| Compound | Symmetry | Case | Theory | Remark | Result |
|---|---|---|---|---|---|
| monoclinic zirconium dioxide | - | F_O-Ca_Zr, charge 0, spin 1/2, on the O site with 3 Zr at a mean 2.09 Å, about C1 symmetry, nucleus: Ca with 1 F at 2.23 Å and 6 O at 2.26 to 2.40 Å, part of the defect, 2.36 Å from the atom with the most spin | DD-PBE0 on HSE06 geometries | this charge is never the stable one; the isotropic part lacks core polarization | isotropic ⁴³Ca hyperfine coupling a -10.4 MHz; axial ⁴³Ca hyperfine coupling b (A∥ = a + 2b) -2.46 MHz |
| pristine iridium (111) substrate | - | C atom (bonded to H, 2 C and Ru; C-C 1.50 Å, C-Ru 2.16 Å) of intact adsorbed RuCp2, adsorption density 0.98 nm⁻² | r²SCAN ΔSCF on r²SCAN+rVV10 geometries | not checked against measurements; partly dissociated, with a bond stretched by over 18%; at best metastable, as a reacted form is lower | core-level C 1s binding-energy shift (relative to C bonded to H, 2 C and Ru in gaseous RuCp2, after adding the adsorbate-free surface's work function) -1.03 eV; initial-state part of the C 1s shift (relative to C bonded to H, 2 C and Ru in gaseous RuCp2, after adding the adsorbate-free surface's work function) 1.54 eV; final-state (screening) part of the C 1s shift (relative to C bonded to H, 2 C and Ru in gaseous RuCp2, after adding the adsorbate-free surface's work function) -2.57 eV |
| alpha-beryllia | - | Fe_i center | r2SCAN | - | Bader charge of the Fe atom (defect charge +4) 1.74 e; Bader charge of the Fe atom (defect charge +1) 0.71 e; Bader charge of the Fe atom (defect charge 0) 0.07 e; Bader charge of the Fe atom (defect charge -2) -1.38 e; Bader charge of the Fe atom (defect charge -4) -1.57 e |
| tungsten carbide | P-6m2 | self-supporting film (orientation (0001), thickness 0.71 nm), 5 atomic layers, W-terminated on both sides, ordered H adlayer of 6.8 atoms/nm² on the top surface, T = 300 K, transport along [1-100] | PBEsol + non-self-consistent spin-orbit coupling on rescaled r²SCAN geometries | not checked against measurements | ballistic conductance per width 5.95 G₀/nm; ballistic conductance per cross-sectional area 0.653 ×10¹⁵ S/m²; ratio to the bulk's ballistic conductance per area 2.19; ratio to the bulk's conductivity (at the same constant relaxation time) 1.85; ratio to the clean film's ballistic conductance (along the same crystal direction) 0.970 |